[r2SCAN+rVV10] hydroxylated monoclinic HfO2(-111), with 2.3 terminal OH and 2.3 bridging OH per nm², MoCl5 adsorbed, 1.31 nm² cell (remark: includes a rearrangement of the surface): change in the cell's dipole moment on adsorption (positive if its positive end points outward) = -0.40 e Å, zero-point energy correction to the adsorption energy = 0.04 eV, adsorption entropy ΔS_ads at 250 °C and 1 bar, harmonic approximation = -182 J/(mol K)
[r2SCAN+rVV10] clean TiC(100) surface, bis(cyclopentadienyl)ruthenium adsorbed, slab cell with a surface area of 1.21 nm²: change in the cell's dipole moment on adsorption (positive if its positive end points outward) = 0.31 e Å, Δφ on adsorption = -0.46 eV, zero-point energy correction to the adsorption energy = 0.01 eV, adsorption entropy ΔS_ads at 250 °C and 1 bar, harmonic approximation = -153 J/(mol K)
[r2SCAN+rVV10] TiN(111) with F adsorbed at full coverage in the would-be N positions of the next layer, MoO2Cl2 adsorbed, slab cell with a surface area of 0.93 nm² (remark: includes a rearrangement of the surface): change in the cell's dipole moment on adsorption (positive if its positive end points outward) = -0.68 e Å, Δφ on adsorption = 1.31 eV, zero-point energy correction to the adsorption energy = 0.03 eV, adsorption entropy ΔS_ads at 250 °C and 1 bar, harmonic approximation = -185 J/(mol K)
[r2SCAN+rVV10] amorphous MoO3 with 4.1 OH per nm² (a model of molybdenum's native oxide), H2O adsorbed on a full inhibitor layer of butylphosphonic acid (bound by BuPO3H2 + OH* → PC4H10O3* + H2O; 3.4 per nm²), 1.46 nm² cell (remark: one patch of a glass that a learned potential made): change in the cell's dipole moment on adsorption (positive if its positive end points outward) = -0.15 e Å, zero-point energy correction to the adsorption energy = 0.08 eV, adsorption entropy ΔS_ads at 250 °C and 1 bar, harmonic approximation = -132 J/(mol K)
[r2SCAN+rVV10] amorphous SiO2 with 4.1 OH per nm², H2O adsorbed on a full inhibitor layer of CF3COOH (bound by CF3COOH + OH* → C2O2F3* + H2O; 3.4 per nm²), 1.45 nm² cell (remark: one patch of a glass that a learned potential made; the slab has a lower form): change in the cell's dipole moment on adsorption (positive if its positive end points outward) = 0.02 e Å, zero-point energy correction to the adsorption energy = 0.10 eV, adsorption entropy ΔS_ads at 250 °C and 1 bar, harmonic approximation = -142 J/(mol K)
[r2SCAN+rVV10] bare W(110), H2O adsorbed on a full inhibitor layer of trimethoxy(phenyl)silane (bound by SiPh(OMe)3 → SiC9H13O3* + ½ H2; 1.3 per nm²), 1.48 nm² cell (remark: includes a rearrangement of the surface; some of the layer's molecules broke further as it was packed): change in the cell's dipole moment on adsorption (positive if its positive end points outward) = -0.02 e Å, Δφ on adsorption = 0.03 eV, zero-point energy correction to the adsorption energy = 0.10 eV, adsorption entropy ΔS_ads at 250 °C and 1 bar, harmonic approximation = -149 J/(mol K)
[r2SCAN+rVV10] Cu2O(100) with 5.6 bridging OH per nm² (a model of copper's native oxide), carrying the product of O-H* + MoO2(acac)2 → O-MoO2(acac)* + Hacac, H2 adsorbed, 1.43 nm² cell (remark: the precursor's own reaction is doubtful): change in the cell's dipole moment on adsorption (positive if its positive end points outward) = -0.01 e Å, zero-point energy correction to the adsorption energy = 0.07 eV, adsorption entropy ΔS_ads at 250 °C and 1 bar, harmonic approximation = -81 J/(mol K)
[r2SCAN+rVV10] wurtzite CoO(0001) with 5.7 bridging OH per nm² (a model of cobalt's native oxide), Hf(NO3)4 adsorbed, 1.40 nm² cell (remark: includes a rearrangement of the surface; the adsorbed molecule has a nearly broken bond): change in the cell's dipole moment on adsorption (positive if its positive end points outward) = -0.41 e Å, zero-point energy correction to the adsorption energy = 0.00 eV, adsorption entropy ΔS_ads at 250 °C and 1 bar, harmonic approximation = -201 J/(mol K)
[r2SCAN+rVV10] H/Si0.5Ge0.5(100)-(2×1) (two H per dimer, one on each atom), SiCl4 adsorbed, slab cell with a surface area of 1.22 nm² (remark: one random arrangement of the alloy): change in the cell's dipole moment on adsorption (positive if its positive end points outward) = 0.02 e Å, zero-point energy correction to the adsorption energy = 0.01 eV, adsorption entropy ΔS_ads at 250 °C and 1 bar, harmonic approximation = -145 J/(mol K)
[r2SCAN+rVV10] clean (111) surface of copper, bis(ethylcyclopentadienyl)manganese adsorbed, slab cell with a surface area of 0.88 nm² (remark: crowded by its periodic images; includes a change of spin, on which the methods differ by about 1 eV): change in the cell's dipole moment on adsorption (positive if its positive end points outward) = 0.82 e Å, Δφ on adsorption = -1.69 eV, zero-point energy correction to the adsorption energy = 0.06 eV, adsorption entropy ΔS_ads at 250 °C and 1 bar, harmonic approximation = -247 J/(mol K)
[r2SCAN+rVV10] clean (0001) surface of ruthenium, tris(acetylacetonato)rhodium adsorbed, slab cell with a surface area of 1.57 nm² (remark: crowded by its periodic images; the adsorbed molecule has a nearly broken bond): change in the cell's dipole moment on adsorption (positive if its positive end points outward) = 1.41 e Å, Δφ on adsorption = -1.66 eV, zero-point energy correction to the adsorption energy = -0.21 eV, adsorption entropy ΔS_ads at 250 °C and 1 bar, harmonic approximation = -282 J/(mol K)